We ran r2SCAN+D4 on PCl$_2$F (space group Pnma) and found that its atomic volume is 24.9 Å³ per atom.